DFT results

SrV3O9 (space group C222_1, #20) | r2SCAN | bulk modulus: 29 GPa
GdFeNi4 (space group Cmmm, #65) | r2SCAN | bulk modulus: 153 GPa
Ge2Se3 (space group P-3m1, #164) | vdW-DF-cx | net moment: 0.00 μB per atom
Sc3SiB5 (space group R32, #155) | linear response in r2SCAN | electron-phonon coupling λ in r2SCAN: 0.29